According to ωB97M-V/SMD//B3LYP-D4, the breaking of the Si-N bond by H₂F₃⁻(aq) in SiN_x modeled as the cluster Si(NHSiH₃)₂(NH₂)-NHSiH₃ (3 added explicit waters, c(etchant) = 1 mol/L, along the associative path) (remark: this method missed its lab check; probably overstates the barrier, as another protonated group would leave first; ωB97M-V's Si-N barriers are far below those from measured etch rates) has an in vacuo electronic energy contribution to the free energy of activation at 25 °C of 43.7 kJ/mol, a solvation contribution to the Gibbs free energy of activation (implicit solvent, 25 °C) of 2.9 kJ/mol, a zero-point correction to the Gibbs free energy barrier at 25 °C of -2.7 kJ/mol, a thermal correction to ΔH‡ at 25 °C (ZPE not included) of 1.7 kJ/mol and a −TΔS contribution to ΔG‡ at 25 °C of -5.6 kJ/mol. At the ωB97M-V/SMD//B3LYP-D4 level, the aqueous cleavage of the In-O bond of In(OH)2(H2O)-OGa(OH)2(H2O) (a cluster model of an oxide of In, Ga, Zn or Sn, such as IGZO or ITO) by HF with H3O⁺ (3 further explicit waters, etchant at 1 mol/L, its parts already together, a path on which the metal first binds the new group) (remark: this method missed its lab check; the metal has fewer neighbors than in many solids, so may react far more easily than its film; the metal may hold too few waters; ωB97M-V's barriers on metals are below measured ones; forms with a further bridge, which can be much lower, were left out) shows an in vacuo electronic energy contribution to the free energy of activation at 25 °C of 40.7 kJ/mol, a solvation contribution to the Gibbs free energy of activation (implicit solvent, 25 °C) of 6.4 kJ/mol, a zero-point correction to the Gibbs free energy barrier at 25 °C of -2.5 kJ/mol, a thermal correction to ΔH‡ at 25 °C (ZPE not included) of -0.8 kJ/mol and a −TΔS contribution to ΔG‡ at 25 °C of 1.6 kJ/mol.